First-principles data

compound	space group	case	method	remark	ε_zz (z normal to the (001) plane) [%]
Ba2Au4Zn3Ga intermetallic	P-4m2, No. 115	+3% (001) biaxial strain	DFT-r2SCAN	-	-3.626
ε-TeI4	-	-2.4% (001) biaxial strain	HSE06+D3	-	1.782
manganese gallium germanide Mn5Ga2Ge	I-4m2, No. 119	-1% (001) biaxial strain	DFT-PBEsol	not the ground state	1.432
Mg3Y4Ga intermetallic	P4/mmm, No. 123	+3% (001) biaxial strain	DFT-r2SCAN	-	-3.251
vanadium oxide VO2	Cmcm, No. 63	+1.5% (001) biaxial strain	DFT-r2SCAN	doubtful: the cells may be in different spin or electronic states, so their differences needn't come from the stated change	-3.274
zirconium tantalum nitride Zr4TaN4	I4/m, No. 87	+1% (001) biaxial strain	DFT-r2SCAN	-	-0.458
Sb3S3O2	I4/mmm, No. 139	-1.5% (001) biaxial strain	r2SCAN+D3(BJ)	-	1.057
ruthenium cobalt silicide RuCoSi	P4/nmm, No. 129	+3% (001) biaxial strain	DFT-PBEsol	-	-2.331
HfTiMoPd intermetallic	P4mm, No. 99	+2.4% (001) biaxial strain	DFT-r2SCAN	-	-1.760
francium copper chloride Fr2CuCl5	P4/mmm, No. 123	-1.5% (001) biaxial strain	DFT-r2SCAN	-	1.344
mawsonite Cu6Fe2SnS8	-	-1.5% (001) biaxial strain	DFT-r2SCAN	not the ground state	1.776
FeCo2Sn intermetallic	P4/mmm, No. 123	-1.6% (001) biaxial strain	DFT-PBEsol	-	2.563
CoAg6Al	P4/mmm	+1.5% biaxial strain in the (001) plane	DFT-PBEsol	-	-2.140
lanthanum antimonide La2Sb	I4/mmm, No. 139	+2.4% (001) biaxial strain	DFT-r2SCAN	-	-1.492
Ba3In2O6	I4/mmm	-2.4% biaxial strain in the (001) plane	DFT-r2SCAN	-	1.887
ordered Ga0.2Al0.8As0.4Sb0.6	I-4m2, No. 119	-0.5% (001) biaxial strain	DFT-HSE06	-	0.461
Co3Al4 intermetallic	I4/mmm, No. 139	+0.75% (001) biaxial strain	DFT-PBEsol	-	-0.859
Ga2Al2NAs3	P-4m2, No. 115	+1.5% (001) biaxial strain	DFT-r2SCAN	-	-1.449
tetragonal scheelite BiVO4	I41/a, No. 88	-0.8% (001) biaxial strain	DFT-HSE06	-	0.901
BaCaCuZn4Ge3	P-4m2, No. 115	-3% (001) biaxial strain	DFT-r2SCAN	-	2.740
FeCo3Zn4 intermetallic	P4/mmm, No. 123	+1.5% (001) biaxial strain	DFT-r2SCAN	-	-1.963
YCu2O4	I41/a	-1.5% biaxial strain in the (001) plane	DFT-r2SCAN	-	0.887
manganese copper sulfide MnCu4S5	I-4, No. 82	-2% (001) biaxial strain	DFT-PBEsol	-	2.906
Hf5Bi4	I4/m	-0.8% biaxial strain in the (001) plane	DFT-r2SCAN	-	0.819